Computed values

- La₂ScGe₂ (P4/mbm, tetragonal): r2SCAN lattice parameter a 7.562 angstrom, c-axis lattice parameter 4.584 angstrom
- WNi₃ (I4/mmm, tetragonal), neutral nickel vacancy defect (Vac_Ni) (site 1 of 2), 36-atom supercell, W-rich conditions: PBEsol defect formation enthalpy ΔH_f 1.8 eV
- RhPt₃(112̄0) surface (R3̄m, rhombohedral), t_film = 6.9 Å: r2SCAN surface energy per unit area 2.2 J m-2
- BaSc₂Ni₉ (R3̄m, rhombohedral): r2SCAN density of states N(E) averaged over approximately E_F ± 0.4 eV 0.881 states/eV per atom, spin polarization around the Fermi energy -37.05 %, maximum atom-resolved spin moment 0.342 μ_B
- La₃Sb₂S(101̄0) surface (P3̄m1, trigonal), t_film = 15.3 Å: BEEF-vdW density of states N(E) averaged over approximately E_F ± 0.2 eV 0.536 states/eV per atom
- Y3Pd12In (P4/mmm), Sc substituting for Y (site 2 of 2), 1 in 6: PBEsol substitution energy 0.0 eV
- In₂Ga₂Se₃Te (P3m1, trigonal), neutral tellurium vacancy defect (Vac_Te) (site 1 of 2), 48-atom simulation cell: r²SCAN+D3(BJ) mean radial displacement of the defect's first coordination shell (positive outward) -0.473 angstrom, largest atomic shift in the host crystal 0.480 angstrom
- BeCN₂(100) surface (I4̄m2, tetragonal), t_film = 8.9 Å: MGGAC ionization energy 6.5 eV
- Mg₂Sc₃Ni₂ (Cmmm, orthorhombic): r2SCAN net magnetic moment μ 0.1 μB per atom
- Pb₆S₂SeTe₃ (C2/m, monoclinic), neutral lead-on-sulfur antisite (Pb_S), 36-atom simulation cell: r2SCAN mean radial displacement of the defect's first coordination shell (positive outward) 0.132 angstrom, largest atomic shift in the host crystal 0.194 angstrom
- InBi (P4/nmm, tetragonal), substitutional zirconium on the indium site (Zr_In), sublattice concentration 1/16: r2SCAN density of states N(E) averaged over approximately E_F ± 0.4 eV 0.412 states/eV per atom
- Ge5Si2C (Pm), neutral F interstitial, 32-atom cell, from the pure elements: r²SCAN+rVV10+SOC (remark: doubtful: it includes the strain energy of another functional's geometry) defect formation enthalpy ΔH_f -2.0 eV
- SrAuAg (P-6m2), (11-20) surface, 11.8 Å film: LDA workfunction 3.3 eV
- vacancy-ordered double perovskite Rb2ZrCl6 (Fm-3m), (111) surface, 11.7 Å film: LDA ionization energy 7.0 eV
- TiRh2Sn (I4/mmm), neutral Sn-on-Ti antisite, 32-atom cell, from the pure elements: SOGGA11 (remark: doubtful: it includes the strain energy of another functional's geometry) defect formation enthalpy ΔH_f 2.3 eV
- Zn₇Al(100) surface (I4/mmm, tetragonal), t_film = 3.9 Å: r²SCAN+D3(BJ) density of states N(E) averaged over approximately E_F ± 0.2 eV 0.477 states/eV per atom
- Tl₂ZnSiTe₄(100) surface (I4̄2m, tetragonal), t_film = 4.2 Å: LDA (remark: doubtful: it includes the strain energy of another functional's geometry) surface energy per unit area 0.3 J m-2
- AuGa (P63/mmc), (11-20) surface, 9.6 Å film: r²SCAN+SOC workfunction 4.5 eV
- trirutile Ta₂VO₆, substitutional manganese on the vanadium site (Mn_V), sublattice concentration 1/4: PBEsol (remark: not the ground state) net spin magnetisation per cell 13.92 μ_B, maximum atom-resolved spin moment 4.121 μ_B
- CrSb₃S₈ (R3̄m, rhombohedral), neutral fluorine interstitial defect (Fᵢ), 24-atom simulation cell: TM density of states N(E) averaged over approximately E_F ± 0.4 eV 0.280 states/eV per atom, spin polarization around the Fermi energy -6.14 %, net spin magnetisation per cell 2.685 μ_B, maximum atom-resolved spin moment 2.299 μ_B
- HfZrTi₂N₄(110) surface (P4mm, tetragonal), t_film = 4.4 Å: r²SCAN+rVV10 surface energy per unit area 1.8 J m-2
- Tl₂ReCl₂Br₄ (C2/m, monoclinic): r2SCAN (remark: not the ground state) maximum atom-resolved spin moment 2.037 μ_B
- TaV5C6 (C2/m): PBEsol ΔH_f -0.5 eV per atom
- TiO (P-62m), Gd substituting for Ti (6-fold site), 1 in 18: r2SCAN (remark: doubtful: it includes the strain energy of another functional's geometry) substitution energy 0.8 eV